{"compound": "tetragonal Th-Pd-In compound Th2Pd2In (100) surface", "space_group": "P4/mbm, tetragonal", "system": "11.7 Å slab", "method": "r²SCAN", "density of states within about 0.2 eV of the Fermi level [states/eV per atom]": 0.817}
{"compound": "hexagonal Ni-Fe compound Ni3Fe (0001) surface", "space_group": "P63/mmc, hexagonal", "system": "8.0 Å slab", "method": "HSE06", "remark": "doubtful: the run may have ended in a false, metastable or unconverged electronic or spin state", "density of states within about 0.2 eV of the Fermi level [states/eV per atom]": 0.204, "spin polarisation near the Fermi level [%]": 39.93}
{"compound": "tetragonal LaCoBN (100) surface", "space_group": "P4/nmm, tetragonal", "system": "16.6 Å slab", "method": "TASK", "density of states within about 0.2 eV of the Fermi level [states/eV per atom]": 0.209}
{"compound": "tetragonal Au-Al compound AuAl (110) surface", "space_group": "I4/mcm, tetragonal", "system": "12.3 Å slab", "method": "MVS", "remark": "doubtful", "density of states within about 0.2 eV of the Fermi level [states/eV per atom]": 0.279}
{"compound": "Ni2AuCuSn4", "space_group": "P-3m1", "system": "(10-10) surface, 10.5 Å film", "method": "GAM", "density of states within about 0.2 eV of the Fermi level [states/eV per atom]": 0.536}
{"compound": "Ca2Rh6B", "space_group": "Fm-3m", "system": "(111) surface, 9.3 Å film", "method": "BEEF-vdW", "density of states within about 0.2 eV of the Fermi level [states/eV per atom]": 0.750}
{"compound": "TiV2Si6", "space_group": "C222", "system": "(001) surface, 6.4 Å film", "method": "r2SCAN+D3(BJ)-ATM", "density of states within about 0.2 eV of the Fermi level [states/eV per atom]": 0.359, "spin polarisation near the Fermi level [%]": -0.42, "largest spin moment on one atom [μB]": 1.453}
{"compound": "rhombohedral magnesium tin phosphide (MgSnP)", "space_group": "R-3m, rhombohedral", "system": "(10-11)-oriented surface, 7.6 Å slab", "method": "PBEsol", "density of states within about 0.2 eV of the Fermi level [states/eV per atom]": 0.468}
{"compound": "Pt2AuCu", "space_group": "R-3m", "system": "(11-20) surface, 12.4 Å film", "method": "HISS", "remark": "doubtful", "density of states within about 0.2 eV of the Fermi level [states/eV per atom]": 0.420}
{"compound": "trigonal Co-Ga-Sn compound Co2Ga2Sn (0001) surface", "space_group": "P-3m1, trigonal", "system": "4.9 Å slab", "method": "LDA", "density of states within about 0.2 eV of the Fermi level [states/eV per atom]": 0.679}
{"compound": "trigonal scandium hafnium nitride (ScHf2N3)", "space_group": "P-3m1, trigonal", "system": "(10-10)-oriented surface, 11.0 Å slab", "method": "mBEEF", "density of states within about 0.2 eV of the Fermi level [states/eV per atom]": 0.257}
{"compound": "V2Sn2S3Se5", "space_group": "Cm", "system": "sheet, 1 layer", "method": "LDA", "density of states within about 0.2 eV of the Fermi level [states/eV per atom]": 0.439, "largest spin moment on one atom [μB]": 0.001}
{"compound": "tetragonal Hf-V-Pt compound Hf2VPt (110) surface", "space_group": "P4/mmm, tetragonal", "system": "9.2 Å slab", "method": "PBEsol", "density of states within about 0.2 eV of the Fermi level [states/eV per atom]": 1.114, "spin polarisation near the Fermi level [%]": 11.11, "largest spin moment on one atom [μB]": 1.252}
{"compound": "orthorhombic lanthanum cobalt platinum germanide (La2CoPtGe4)", "space_group": "Amm2, orthorhombic", "system": "(110)-oriented surface, 4.6 Å slab", "method": "HSE06", "density of states within about 0.2 eV of the Fermi level [states/eV per atom]": 0.441}
{"compound": "hexagonal Pt-Sn-Bi compound Pt2SnBi (11-20) surface", "space_group": "P-6m2, hexagonal", "system": "8.5 Å slab", "method": "HSE12s", "remark": "doubtful", "density of states within about 0.2 eV of the Fermi level [states/eV per atom]": 0.476}
{"compound": "tetragonal Ti-Pt-Zn compound Ti5PtZn2", "space_group": "I4/mmm, tetragonal", "method": "PBEsol", "density of states within about 0.2 eV of the Fermi level [states/eV per atom]": 1.126, "elastic constant C11 [GPa]": 153.2, "elastic constant C12 [GPa]": 151.7, "elastic constant C13 [GPa]": 110.6, "elastic constant C33 [GPa]": 216.7, "elastic constant C44 [GPa]": 57.60}
{"compound": "monoclinic hafnium tantalum nickel silicide (HfTaNiSi2)", "space_group": "C2/m, monoclinic", "system": "(010)-oriented surface, 5.7 Å slab", "method": "LDA", "density of states within about 0.2 eV of the Fermi level [states/eV per atom]": 0.840}
{"compound": "tetragonal La-Pt-Ga compound LaPtGa3", "space_group": "I4mm, tetragonal", "method": "r²SCAN", "density of states within about 0.2 eV of the Fermi level [states/eV per atom]": 0.429}
{"compound": "orthorhombic ordered Sr0.5Ca0.5Ga (010) surface", "space_group": "Amm2, orthorhombic", "system": "8.5 Å slab", "method": "PBEsol", "density of states within about 0.2 eV of the Fermi level [states/eV per atom]": 0.645}
{"compound": "rhombohedral Ti4C3O (11-20) surface", "space_group": "R-3m, rhombohedral", "system": "4.6 Å slab", "method": "PBEsol", "density of states within about 0.2 eV of the Fermi level [states/eV per atom]": 0.377}
{"compound": "BaAu2InSn", "space_group": "P4/nmm", "method": "HSE06", "density of states within about 0.2 eV of the Fermi level [states/eV per atom]": 0.428}
{"compound": "La-Au-Ag compound La2Au4Ag3", "system": "film with its surfaces parallel to the (001) planes, thickness ≈ 7 Å, indices referred to the ordered cell, Pt substituted for the outermost Au", "method": "LDA", "remark": "doubtful", "density of states within about 0.2 eV of the Fermi level [states/eV per atom]": 0.515}
{"compound": "HfAu4Ga", "space_group": "Cmmm", "method": "PBEsol", "density of states within about 0.2 eV of the Fermi level [states/eV per atom]": 0.245, "shear modulus (Hill average) [GPa]": 29.72, "Young's modulus (Hill average) [GPa]": 83.90, "Poisson's ratio (Hill average)": 0.411, "longitudinal speed of sound in a polycrystal [km/s]": 3.448, "transverse speed of sound in a polycrystal [km/s]": 1.338}
{"compound": "tetragonal V-W-Ru compound V5WRu4 (110) surface", "space_group": "P4/mmm, tetragonal", "system": "8.5 Å slab", "method": "r2SCAN+SOC", "density of states within about 0.2 eV of the Fermi level [states/eV per atom]": 0.928}
{"compound": "tetragonal Ni-Al compound Ni4Al (001) surface", "space_group": "I4/m, tetragonal", "system": "3.5 Å slab", "method": "r2SCAN+rVV10", "density of states within about 0.2 eV of the Fermi level [states/eV per atom]": 1.405}
{"compound": "Mg3PtPd", "space_group": "Cmcm", "system": "(010) surface, 15.9 Å film", "method": "optPBE-vdW", "density of states within about 0.2 eV of the Fermi level [states/eV per atom]": 0.371}
{"compound": "CaTi2Ga4", "space_group": "I4/mmm", "system": "(100) surface, 10.2 Å film", "method": "r²SCAN", "density of states within about 0.2 eV of the Fermi level [states/eV per atom]": 0.703}
{"compound": "rhombohedral Ca-Sn-Bi compound CaSn2Bi2 (10-11) surface", "space_group": "R-3m, rhombohedral", "system": "11.6 Å slab", "method": "r2SCAN+D3(BJ)", "density of states within about 0.2 eV of the Fermi level [states/eV per atom]": 0.423}
{"compound": "NbWMo4", "space_group": "Cmm2", "system": "(100) surface, 6.3 Å film", "method": "r2SCAN+SOC", "density of states within about 0.2 eV of the Fermi level [states/eV per atom]": 0.925}
{"compound": "tetragonal Mo-Rh-Ga compound MoRh5Ga4 (101) surface", "space_group": "P4/mmm, tetragonal", "system": "11.3 Å slab", "method": "N12", "density of states within about 0.2 eV of the Fermi level [states/eV per atom]": 0.533}
{"compound": "Ca-Mg-Y compound Ca3Mg4Y2", "system": "film with its surfaces parallel to the (0001) planes, ca. 10 Å thick, in the ordered crystal's own setting", "method": "r²SCAN", "density of states within about 0.2 eV of the Fermi level [states/eV per atom]": 0.995}
{"compound": "cubic Sc-Ir-Co-In compound ScIrCoIn", "space_group": "F-43m, cubic", "method": "r²SCAN", "density of states within about 0.2 eV of the Fermi level [states/eV per atom]": 0.369, "mean Fermi velocity [10⁵ m/s]": 2.867}